compound, symmetry, system, measured, functional, remark, result
PtSSe, -, "V(Se)^0 defect in a sheet, 36-atom cell, μi = μi(pure element)", -, GGA-PBEsol, -, formation enthalpy 1.82 eV
SnGeSTe, No. 8, -, -, PET-MAD-S 1.6 (machine-learned potential), -, bulk modulus B 24 GPa
hexagonal NbB2, -, "Ti(Nb) defect, 1 in every 8 substituted", -, AM05, -, energy of substitution -1.07 eV
BaSrZrGeO6, No. 216, "La(Ba) defect, 1 in every 4 substituted", -, GGA-PBEsol, -, energy of substitution 0.94 eV
Ti2AlN, No. 194, "C(i)^0 defect, 32-atom cell, μi = μi(pure element)", -, GGA-PBE, -, formation enthalpy 1.50 eV
Ga2AlPAs2, No. 156, -, -, GGA-PBE, -, cell parameter a 4.006 Å; lattice parameter c 9.803 Å
Sc2SeTe2, -, sheet, -, GGA-PBE, -, cell parameter a 4.020 Å; separation of the outermost nuclei along the surface normal 6.685 Å
α-PtO2, No. 164, "sheet, layer count 1", -, PBE+D3(BJ), -, mean nearest-neighbour distance 2.044 Å; separation of the outermost nuclei along the surface normal 1.899 Å; cell parameter a 3.135 Å
Co3Ir6Ag2Cu, No. 6, -, -, SevenNet-l3i5 (machine-learned potential), -, ΔHf 0.13 eV atom⁻¹
BeZnO2, No. 156, "V(Zn)^0 defect, 36-atom simulation cell", -, HSEsol, -, theoretical width of the largest electronic gap close to EF 2.995 eV; theoretical energy of the lowest unoccupied state relative to the highest occupied state 0.431 eV; net magnetic moment of the simulation cell (spin only) 2 μB; maximum local spin moment 0.473 μB
K2TaNbO6, No. 5, "N(O) defect (site 1 of 5), 1 in every 18 substituted", -, MACE-MPA-0 (machine-learned potential), "doubtful: the cells may differ in a second way, such as a distortion that only some of them made, so their differences needn't come from the stated change", energy of substitution 4.53 eV
ZrTiSeTe3, Pm, "Sb substituting for Te (site 3 of 6), 16.7% Sb", -, LDA, -, DOS within ~0.4 eV of EF 0.472 states/eV per atom
trigonal Te, -, "Bi(Te) defect, doped at 1 in 27, biaxially strained by +1% in the (0001) plane", -, PBE+D3(BJ), -, cell parameter a 4.353 Å
MgCd3Zn2S6, No. 1, "S(Cd)^0 defect (site 3 of 3), 24-atom cell, μi = μi(pure element)", -, PBE+D3(BJ), doubtful: it includes the strain energy of another functional's geometry, formation enthalpy 3.28 eV
Ga5As4Sb, Cm, "(010) surface, 6.1 Å film", -, GGA-PBEsol, -, electron affinity 4.83 eV
HfZrTiN3(010) slab, No. 44, 9.0 Å thick layer, -, r²SCAN, -, surface energy 1.58 J m⁻²
Si2CGe, No. 156, -, -, GGA-PBE, -, DOS within ~0.4 eV of EF 0.233 states/eV per atom
MgGe2O5, No. 63, -, -, PBE+D3(BJ), -, ΔHf -1.95 eV atom⁻¹
MoSeTe, P-3m1, -, -, LDA, -, mh* (harmonic average over directions) 1.173 m₀
Hf2ZrS4Se2, No. 12, "sheet, layer count 1", -, r2SCAN+D3(BJ), -, theoretical bandgap 1.24 eV
TaVRu2(110) slab, No. 123, 6.2 Å thick layer, -, r²SCAN, -, surface energy 2.85 J m⁻²
rock-salt SnSe, Fm-3m, "(001) surface, 15.0 Å film", bulk SnSe (orthorhombic distorted rocksalt): band gap = 0.9 eV, GGA-PBE, -, theoretical bandgap 0.15 eV
Ba2PtAuAs2, P-6m2, -, -, SevenNet-0 (machine-learned potential), -, average volume per atom 27.4 Å3/atom
NbW2O8, No. 38, -, -, GGA-PBE, -, D_calc 7.444 g/cm³; mean nearest-neighbour distance 1.914 Å; cell parameter a 3.823 Å; cell length b 6.623 Å; lattice parameter c 10.37 Å; average distance d_avg from W to the 6 nearest atoms 1.966 Å